Co2Al5 [No. 194], substitutional Fe on the Al site (Fe_Al) (next to 6 Al and 6 Co), 1 in 20 by r2SCAN -> density of states within about 0.4 eV of the Fermi energy 0.315 states/eV per atom, spin polarisation of the electronic states near the Fermi level -9.26 %, net spin magnetic moment per cell 4.272 μ_B, maximum local spin moment 2.816 μ_B
(100)-oriented FeCo8 surface [No. 139], 7.4 Å film by HSE06 -> theoretical Eg 0.0 eV